Computed values

sX-LDA run on CaMg5N2Bi2 [I4/mmm] (remark: doubtful: it includes the strain energy of another functional's geometry) finished: mixing enthalpy with respect to Pm-3m Ca₃NBi and Pm-3m Mg₃NBi = 11.33 meV per atom